DFT results

SnWO5 (C2), +2% uniaxial strain along [010] | r²SCAN | lattice constant a 12.69 Å | lattice constant b 4.942 Å | lattice constant c 5.515 Å | density 7.543 g/cm³ | mean distance to the nearest neighbour 1.904 Å | shortest distance from W to its first shell of neighbours 1.777 Å
Y₂Au₃Si (Pmm2), (100)-plane biaxial strain: +0.5% | r²SCAN | lattice constant a 3.571 Å | lattice constant b 4.405 Å | lattice constant c 8.032 Å | density 10.47 g/cm³ | mean distance to the nearest neighbour 2.727 Å | shortest distance from Au to its first shell of neighbours 2.487 Å